Computed values

wurtzite aluminum nitride (P63mc), Ge–Si complex (GeAl–SiAl), charge -1, spin 1/2, about Cs symmetry, nucleus: Al with 4 N at 1.83 to 1.95 Å, 3.24 Å from the atom with the most spin, mean of 2 alike by r²SCAN on HSE06 geometries (remark: this charge is never the stable one) → quadrupole coupling constant CQ(²⁷Al) 3.46 MHz, N↑ − N↓ in the atom's Voronoi cell 0.005 electrons
theta-aluminum oxide, Hf–Mg complex (HfAl–MgAl), charge -1, spin 1/2, on the Al site with 6 O at a mean 1.93 Å and the Al site with 6 O at a mean 1.93 Å, about C1 symmetry, nucleus: Al with 6 O at 1.82 to 1.94 Å, 3.04 Å from the atom with the most spin by r²SCAN on HSE06 geometries (remark: the sign means little, as η is near 1) → quadrupole coupling constant CQ(²⁷Al) -2.93 MHz